Formula  Space group  Case  Functional  ΔE_ads of undissociated O₂ at the RPBE level [eV]
MgAg₆Zn₆(21-31)  R-3  -  RPBE  -1.04
half-Heusler MgCuBi  F-43m  (110) surface  RPBE  -2.24
Pd₃B(010)  Pnma  -  RPBE  -0.85
Mn3Pd7  C2/m  (11-2) surface  RPBE  -0.77
Ca₃Pd₄As₄(112)  Pmmm  -  RPBE  -1.78
pyrite-type RhTe₂(100)  -  -  RPBE  -0.11
Pd₁₃B₂(103)  P-1  -  RPBE  -0.75
Ag8Zn2Ga  C2/m  (112) surface  RPBE  -0.86